DFT results

1. lutetium molybdenum oxide (LuMoO4) (C2/c, no. 15), (010) slab, top layer 2 O, then Lu: r2SCAN+U vertical relaxation of surface oxygen (negative towards the centre of the slab) 0.01 angstrom
2. platinum silicide (Pt6Si5) (P21/m, no. 11), (100) slab, top layer Pt, then Si and Pt: DFT-r2SCAN surface formation energy 1.52 J/m²
3. strontium calcium hafnium oxide (Sr3CaHf4O12) (Pm, no. 6), substitutional Eu on the Ca site (Eu(Ca)): DFT-HSE06 E(+/0) - E_VBM 3.16 eV, E_CBM - E(+/0) 2.74 eV
4. (100)-oriented chromyl fluoride surface (P21/c, no. 14), top layer F, then F and Cr: r2SCAN+rVV10 surface formation energy 0.14 J/m²
5. Sr2FeReO6 (I4/m), (100) surface, ending in half a plane of O over half a plane of O and Sr2FeReO2: DFT-r2SCAN surface formation energy 1.06 J/m²
6. lead zirconium titanium oxide (Pb3ZrTi2O9) (Pmm2, no. 25), (010) slab, top layer half a layer of PbO, then TiO2, PbO and ZrO2, from the bulk band edges: DFT-HSE06 electron affinity 2.30 eV
7. ZrO2, neutral O vacancy (on the site with bonds of Zr 2.15, Zr 2.17, Zr 2.26, Zr 2.27 Å), monoclinic, charge 0: DFT-r2SCAN (remark: this method missed its lab check) formation energy with respect to 1/2 O2 in the gas phase 6.48 eV
8. aluminum zirconium nitride (AlZr4N3) (P63/mmc, no. 194), (10-11) slab, top layer Al, then Zr, Zr, N, ZrN, Al (out of AlZr), N, Zr (out of AlZr), Zr, Zr (out of ZrN), Zr, N, N, N and ZrN and, on the other side, top layer Zr, then N (out of ZrN), Al (out of AlZr), Zr, Zr, Zr, N, N, ZrN, AlZr, N and Zr: DFT-r2SCAN mean surface energy γ 2.00 J/m², mean direction-averaged surface stress (tensile positive) 2.9 N/m